Calculated properties

## ScFeCo$_{2}$ [R$\bar{3}$m]
r2SCAN meta-GGA results
elastic shear modulus: 56 GPa
Young's modulus (Y): 149 GPa

## Ti$_{3}$Tl [I4/mmm]
r2SCAN meta-GGA results
elastic shear modulus: 60 GPa
Young's modulus (Y): 151 GPa

## RaF2 [Fm-3m]
r²SCAN+rVV10 results
elastic shear modulus: 22 GPa
Young's modulus (Y): 59 GPa

## La$_{3}$V$_{2}$N$_{6}$ [I4/mmm]
r2SCAN meta-GGA results
elastic shear modulus: 87 GPa
Young's modulus (Y): 223 GPa

## chalcopyrite-type BeSiP$_{2}$
r2SCAN meta-GGA results
elastic shear modulus: 76 GPa
Young's modulus (Y): 183 GPa

## Mn$_{3}$Al$_{4}$Si$_{2}$ [C2]
r2SCAN meta-GGA results
elastic shear modulus: 85 GPa
Young's modulus (Y): 194 GPa

## CaAl2Si2-type BaMg$_{2}$As$_{2}$ [P$\bar{3}$m1]
r²SCAN+rVV10 results
elastic shear modulus: 37 GPa
Young's modulus (Y): 90 GPa

## Mn$_{6}$Co$_{5}$Ga [Pmmm]
r2SCAN meta-GGA results
elastic shear modulus: 100 GPa
Young's modulus (Y): 246 GPa

## MoZn$_{7}$ [Fm$\bar{3}$m]
r2SCAN meta-GGA results
elastic shear modulus: 52 GPa
Young's modulus (Y): 135 GPa

## CaZn$_{2}$O$_{3}$ [Immm]
r²SCAN+rVV10 results
elastic shear modulus: 59 GPa
Young's modulus (Y): 155 GPa

## Be$_{4}$Te$_{3}$Se [I$\bar{4}$2m]
r²SCAN+rVV10 results
elastic shear modulus: 46 GPa
Young's modulus (Y): 112 GPa

## NaBaI$_{3}$ [P2$_{1}$/c]
r²SCAN+rVV10 results
elastic shear modulus: 5 GPa
Young's modulus (Y): 13 GPa

## GeSiO4 [I-4]
r2SCAN meta-GGA results
elastic shear modulus: 25 GPa
Young's modulus (Y): 58 GPa

## FeB-type YCu [Pnma]
r2SCAN meta-GGA results
elastic shear modulus: 25 GPa
Young's modulus (Y): 68 GPa

## HgInAsSe [R3m]
r²SCAN+rVV10 results
elastic shear modulus: 21 GPa
Young's modulus (Y): 55 GPa

## double perovskite Ba$_{2}$NiMoO$_{6}$ [Fm$\bar{3}$m]
r2SCAN meta-GGA results
elastic shear modulus: 76 GPa
Young's modulus (Y): 194 GPa